Within r2SCAN+rVV10 with HSE06 band edges, P63/mmc K3Sb(0001) on Fm-3m Xe(100) is found to have a valence band offset of K3Sb with respect to Xe of 5.54 eV and a conduction band offset of K3Sb with respect to Xe of -0.560 eV.
Al (111) grown on cubic ZnS (111)B, coincidence cell 3 was studied in r2SCAN+rVV10 (remark: this method failed a lab check: work of separation), where its separation work equals 0.881 J/m^2.
Within r2SCAN meta-GGA, Ti2Ni3Si [P6_3/mmc, #194] (remark: the crystal is unstable) is found to have an energy liberated by reaction with solid Al of 1.33 eV per Al atom.
ZnTe (110) grown on RbTmO2 (10-14) was studied in r2SCAN+rVV10, where its separation work equals 0.457 J/m^2, its shortest film–substrate distance equals 1.90 Å and its dipole potential step across the interface equals 1.87 eV.
Within r2SCAN+rVV10 with HSE06 band edges, an InSe (0001) (P6_3/mmc)/Ta3N5 (001) stack is found to have a valence band offset of InSe with respect to Ta3N5 of -0.674 eV and a conduction band offset of InSe with respect to Ta3N5 of -1.79 eV.
Ca (111) grown on Ac (111) was studied in r2SCAN+rVV10, where its separation work equals 1.28 J/m^2, its shortest film–substrate distance equals 3.97 Å and its ΔΦ (Ca relative to Ac) equals -0.103 eV.
BaF2 (110) grown on PdSe2 (001) was studied in r2SCAN+rVV10, where its separation work equals 0.256 J/m^2, its shortest film–substrate distance equals 3.00 Å and its dipole potential step across the interface equals -0.294 eV.
Ti5Si4 (100) grown on BAs (111)A, coincidence cell 4 was studied in r2SCAN+rVV10 (remark: this method failed a lab check: work of separation), where its separation work equals 3.04 J/m^2.
InF3 (01-12) grown on CaPdF6 (01-12) was studied in r2SCAN+rVV10, where its separation work equals 1.17 J/m^2, its shortest film–substrate distance equals 2.16 Å and its dipole potential step across the interface equals -0.501 eV.
the In (101)/1L-WS2 junction was studied in r2SCAN+rVV10, where its work of separation without relaxation equals 0.402 J/m^2, its interfacial separation d_int equals 3.26 Å, its work function Φ of the contact equals 3.92 eV and its E_vac(with sheet) − E_vac(without sheet) equals 0.238 eV.
Within r2SCAN+rVV10 with HSE06 band edges, an InGaAs2 (100) [zincblende (110)]/CdGeAs2 (101) stack, coincidence cell 2 is found to have a valence band offset of InGaAs2 with respect to CdGeAs2 of -0.224 eV and a conduction band offset of InGaAs2 with respect to CdGeAs2 of -0.118 eV.
Within r2SCAN meta-GGA, IrOs on amorphous HfO2 (remark: a learned potential made the glass) is found to have a Φ_m of the separated electrode of 4.98 eV and an ideal work of separation with unrelaxed surfaces of 2.14 J/m^2.
Within r2SCAN+rVV10, rhombohedral Al2O3 (0001) grown on InAs (111)A is found to have a separation work of 0.858 J/m^2, a shortest film–substrate distance of 2.36 Å and a dipole potential step across the interface of -0.532 eV.
Within r2SCAN+rVV10, ThP (100) grown on GaSb (110) (remark: this method failed a lab check: work of separation) is found to have a separation work of 1.09 J/m^2.
NiAs (10-11) grown on AlN (10-10), coincidence cell 2 was studied in r2SCAN+rVV10, where its shortest film–substrate distance equals 1.94 Å and its dipole potential step across the interface equals 0.495 eV.
TiAl (110) grown on Li3Sb (100), coincidence cell 2 was studied in r2SCAN+rVV10 (remark: this method failed a lab check: work of separation), where its separation work equals 1.28 J/m^2.
a CaS (100)/GaGeTe (0001) stack was studied in r2SCAN+rVV10 with HSE06 band edges, where its valence band offset of CaS with respect to GaGeTe equals -1.02 eV and its conduction band offset of CaS with respect to GaGeTe equals 1.57 eV.
Fm-3m SrF2(111) on P63mc CdS(0001)B, fit 3 was studied in r2SCAN+rVV10, where its separation work equals 0.606 J/m^2, its shortest film–substrate distance equals 2.49 Å and its dipole potential step across the interface equals -0.611 eV.
Within r2SCAN+rVV10, Na (110) on top of C-terminated tungsten carbide-structured MoC (0001) is found to have an ideal work of separation (W_sep) of 2.08 J/m^2, a metal–substrate work of adhesion W_a (not exceeding 2σ_metal) of 0.526 J/m^2, an equilibrium wetting angle θ_eq of 0 deg and an equilibrium interface separation d_eq of 1.80 Å.
Sc3P [Cmcm, #63] was studied in r2SCAN meta-GGA, where its magnetic moment per atom equals 0.00 μ_B/atom.
a CdI2/SnS2 van der Waals heterostructure was studied in r2SCAN+rVV10 with HSE06 band edges (remark: this method failed a lab check: barrier for holes), where its valence band offset of SnS2 with respect to CdI2 equals -0.708 eV.
alumotantite (AlTaO4) was studied in r2SCAN meta-GGA, where its reaction exothermicity with solid nickel equals 0.00 eV per Ni atom and its relative mass increase Δm/m_0 for the first Ni uptake step equals 0.0 %.
a MgBr2 (0001)/GaP (111)B stack was studied in r2SCAN+rVV10 with HSE06 band edges, where its valence band offset of MgBr2 with respect to GaP equals -3.59 eV and its conduction band offset of MgBr2 with respect to GaP equals -0.342 eV.
a film of amorphous Al0.8Hf0.2O0.97N0.42 on 4H-SiC was studied in r2SCAN with hybrid band edges (remark: a learned potential made the glass; this method failed a lab check: barrier for electrons), where its conduction band offset (CBO, Al0.8Hf0.2O0.97N0.42 minus 4H-SiC) equals 0.880 eV.